Q: What does AM05 give for a Te substitutional on As (Te_As) in In₂Al₂P₃As [Pm] (on 1 of 4 sublattice sites) (remark: doubtful: it includes the strain energy of another functional's geometry)?
A: The substitution energy E_sub is 0.98 eV.

Q: What does DFT (LDA) give for a film, in (112̄0) orientation, of AlSb (~11 Å thick, outermost Sb replaced by As)?
A: The calculated smallest direct gap is 1.321 eV.

Q: What does DFT (LDA) give for the (110) surface of Cu [Fm-3m] (6.3 Å film) (remark: doubtful: it includes the strain energy of another functional's geometry)?
A: The surface energy σ is 2.04 J m⁻².
As measured, Cu (Fm-3m) has a mean surface energy of 1.67 J/m².

Task: estimate the DFT-PBE result for a (0001) film of Fe (about 10 Å thick, with Ni for the outermost Fe) (remark: doubtful).
Answer: magnetic moment 0.60 Bohr magnetons per atom

Q: What does DFT-PBE give for rutile TiO₂(100) surface [P4₂/mnm] (11.5 Å slab)?
A: The EA is 5.49 eV.
In experiments on TiO2 (rutile, P42/mnm), the electron affinity is 4 eV (single crystal, vacuum-reduced n-type, derived using Au work function 4.9 eV, Au Schottky barrier height).

Q: What does PET-OMat-S (machine-learned potential) give for the (100) surface of YNi2B2C [I4/mmm] (7.1 Å film)?
A: The surface energy σ is 2.05 J m⁻².

Q: What does DFT-r2SCAN give for Ge15P [R-3m] (close pair)?
A: The DOS within ~0.4 eV of EF is 0.087 states/eV per atom.

Task: estimate the DFT-PBEsol result for Ni₂AlAs(010) surface [Pmc2₁] (5.6 Å slab).
Answer: DOS within ~0.2 eV of EF 0.580 states/eV per atom

Task: estimate the CHGNet 0.3.0 (machine-learned potential) result for hexagonal Y₂O₃(0001) surface [P3̄m1] (17.4 Å slab).
Answer: surface energy σ 0.64 J m⁻²
When Y2O3 (cubic, Ia-3) is measured, the mean surface energy is 1.66 J/m² (surface enthalpy).

Q: What does r²SCAN+rVV10 give for Sn2SiGeO8 [Immm] (remark: doubtful: it includes the strain energy of another functional's geometry)?
A: The excess enthalpy over a mechanical mixture of Cmmm SnGeO₄ and Cmmm SnSiO₄ is 3.870 meV per atom.

Q: What does DFT-PBE give for Mg₃Au [P6₃/mmc]?
A: The lattice constant a is 4.706 Å, the lattice parameter c is 8.529 Å, the ρ is 5.478 g/cm^3, the mean nearest-neighbour distance is 2.752 Å and the minimum nearest-neighbour distance is 2.717 Å.
Experiment gives Mg3Au (P63/mmc) a = 4.63, c = 8.44 Å (DO_18).

Task: estimate the DFT-r2SCAN result for PtAgCu₂ [Pmm2].
Answer: DOS within ~0.2 eV of EF 0.328 states/eV per atom and mean magnitude of the group velocity on the Fermi surface 7.353 10⁵ m/s